First-principles data

Formula & Symmetry & Case & Theory & Result \\
\hline
Rh$_5$Ge$_3$ & Pbam, no. 55 & - & DFT (r2SCAN) & G-modulus 61 GPa; modulus of elasticity 165 GPa \\
CuZnSeBr & R3m & - & rev-vdW-DF2 & crystallographic density D$_x$ 5.16 g cm⁻³; energy above the convex hull of competing phases 65 meV per atom \\
Li6BeO4 & P42/nmc & - & DFT (r2SCAN) & bulk modulus K 103 GPa \\
rhombohedral FeF$_3$ & R$\bar{3}$c, no. 167 & - & r2SCAN+U & net magnetic moment μ 0.0 μ_B/atom \\
CuZnSe$_2$ & P$\bar{4}$m2, no. 115 & - & DFT (r2SCAN) & ΔH$_f$ -0.5 eV atom⁻¹ \\
Hf$_2$ZrO & Cc, no. 9 & - & Ziman's formula (on r2SCAN's electron-phonon coupling, with PBEsol's spin-orbit correction) & temperature coefficient of resistivity (TCR) due to electron-phonon scattering at room temperature 0.369 % per K \\
Ag$_2$ScInTe$_4$ & I$\bar{4}$2m, no. 121 & temperature: 300, bands: hse06, carriers: holes, doping: 19 & r2SCAN's bands fitted to HSE06's (with spin-orbit coupling) & E$_g$ of the adopted band structure in HSE06 with spin-orbit interaction 1.42 eV \\
Zn$_5$CrSn$_5$N$_{12}$ & Pc, no. 7 & (010) surface, treated as non-magnetic & DFT (r2SCAN) & surface energy σ 1.7 J/m2 \\
TaW$_2$ & I4/mmm, no. 139 & - & DFT (r2SCAN) & G-modulus 128 GPa; modulus of elasticity 334 GPa \\
Tl$_2$PdAs$_4$Se$_8$ & Cm, no. 8 & (130) surface & r2SCAN+rVV10 & surface energy σ 0.3 J/m2 \\
K3La2AsS2 & R-3m & - & r2SCAN+rVV10 & crystallographic density D$_x$ 2.88 g cm⁻³; energy above the convex hull of competing phases 24 meV per atom; crystal binding energy relative to isolated atoms 4.10 eV atom⁻¹; N(E$_F$) 0.36 per eV per atom \\
Mg$_4$B$_6$O$_{13}$ & I$\bar{4}$3m, no. 217 & - & fully quasi-harmonic phonons in HSE06 (with r2SCAN's k-mesh correction) & full-QHA orientation-averaged linear expansion coefficient α$_L$ at room temperature with the HSE06 hybrid functional 3.1 ppm/K \\
Ba$_2$MoO$_5$ & I4cm, no. 108 & - & DFT (r2SCAN) & maximum thickness-mode coupling k_t² for longitudinal bulk acoustic waves 29.8 %; maximum longitudinal piezoelectric coefficient d$_{33}$ 28.6 pC/N; maximum longitudinal piezoelectric stress coefficient 2.87 C m⁻²; highest e$_{31}$,f of a substrate-clamped film 0.82 C m⁻²; piezoelectric voltage coefficient g$_{33}$ along the direction of its maximum 138.6 mV m/N; maximum energy harvesting figure of merit e$_{31}$,f²/ε 3.1 GPa \\
Cu$_4$WO$_5$ & I$\bar{4}$, no. 82 & (101) surface & r2SCAN+U & surface energy σ 0.5 J/m2 \\
Ag$_2$Ga$_2$TeS$_3$ & C2, no. 5 & (101) surface & DFT (r2SCAN) & surface energy σ 0.4 J/m2 \\
Te$_4$I & R$\bar{3}$m, no. 166 & (11$\bar{2}$0) surface & r2SCAN+rVV10 & surface energy σ 0.2 J/m2 \\